Calculated properties

Compound  Space group  Case  Functional  Remark  Substitution energy [eV]
MnFe2Ge3  Cmmm  Al substituting for Ge (site 2 of 2), 1 in 18  BEEF-vdW  doubtful: it includes the strain energy of another functional's geometry  -0.49
Mo3V3Si2  #155  Al(Si) defect, 1 in 8  HSE  -  1.07